Simulation summary

With GFN1-xTB (tight binding), we obtain for BeCu2Br4 [#121] a hole mass (harmonic mean over directions) of 2.762 m_e, a shear modulus (Hill average) of 10.23 GPa, a Young's modulus (Hill average) of 27.08 GPa, an elastic constant C11 of 31.82 GPa and an elastic constant C12 of 18.24 GPa.